| crystal | symmetry | functional | calculated DD-RSH-CAM minimum direct gap minus fundamental gap [eV] |
|---|---|---|---|
| orthorhombic ScSeCl | No. 59 | DD-RSH-CAM with spin-orbit coupling | 0.11 |
| tetragonal ZnInGaSnAs2P2 | No. 113 | DD-RSH-CAM with spin-orbit coupling | 0.00 |
| tetragonal Li3Cu2Al5S10 | No. 122 | DD-RSH-CAM with spin-orbit coupling | 0.07 |
| tetragonal ZnBe3Te4 | No. 121 | DD-RSH-CAM with spin-orbit coupling | 0.00 |
| Ca3GeO | Pnma | DD-RSH-CAM with spin-orbit coupling | 0.00 |
| monoclinic zinc tin phosphide | No. 8 | DD-RSH-CAM with spin-orbit coupling | 0.02 |
| RuSbS | Pbca | DD-RSH-CAM with spin-orbit coupling | 0.00 |
| monoclinic Al2Si2Te7 | No. 5 | DD-RSH-CAM with spin-orbit coupling | 0.13 |
| tetragonal carbon dioxide | No. 136 | DD-RSH-CAM | 0.57 |
| tetragonal AgCd2AlS4 | No. 121 | DD-RSH-CAM with spin-orbit coupling | 0.03 |
| trigonal GeNF | No. 164 | DD-RSH-CAM with spin-orbit coupling | 0.19 |
| monoclinic Li3Ca2PN4 | No. 12 | DD-RSH-CAM | 0.07 |
| hexagonal aluminum monotelluride | No. 194 | DD-RSH-CAM with spin-orbit coupling | 0.93 |
| hexagonal lithium borocarbide | No. 194 | DD-RSH-CAM | 0.32 |
| tetragonal Li4Al3Sb2Te2I3 | No. 119 | DD-RSH-CAM with spin-orbit coupling | 0.00 |
| NaLaTi2O6 | Pmc21 | DD-RSH-CAM with spin-orbit coupling | 0.05 |
| monoclinic zinc metavanadate | No. 12 | DD-RSH-CAM with spin-orbit coupling | 0.00 |
| cubic Ba2CdSeO6 | No. 225 | DD-RSH-CAM with spin-orbit coupling | 0.00 |
| tetragonal CdAl2GeAs4 | No. 82 | DD-RSH-CAM with spin-orbit coupling | 0.03 |
| tetragonal KAg2SbS4 | No. 121 | DD-RSH-CAM with spin-orbit coupling | 0.89 |
| tetragonal Zn4WN4Te | No. 82 | DD-RSH-CAM with spin-orbit coupling | 0.17 |
| monoclinic Ga2Al4O9 | No. 12 | DD-RSH-CAM with spin-orbit coupling | 0.12 |
| trigonal tungsten sulfoselenide | No. 164 | DD-RSH-CAM with spin-orbit coupling | 0.53 |
| zinc selenide | - | DD-RSH-CAM with spin-orbit coupling | 0.00 |